Simulation summary

InTe (P-6m2), +1.5% biaxial strain in the (0001) plane / r²SCAN / CBM effective mass 0.06 m0; vs experiment: unstrained InTe (tetragonal, I4/mcm): electron mass = 0.09 m_e
BiVS4 (P-6m2), spins alternating (0001) planes / PBE+D3(BJ) / DOS near E$_{F}$ (about ±0.4 eV) 0.681 states/eV per atom / maximum local spin moment 0.850 μB / energy relative to the ferromagnetically initialized configuration -6.89 meV per V atom
MoS$_{2}$Se$_{2}$W (No. 187), -1% uniaxial strain along [1-100] / PBE+D3(BJ) / strain energy 1.224 meV per atom / uniaxial normal stress (compression negative) -2.130 GPa
K$_{2}$NbO$_{6}$Ta (No. 123) / GGA-PBE (remark: doubtful) / CBM effective mass 0.41 m0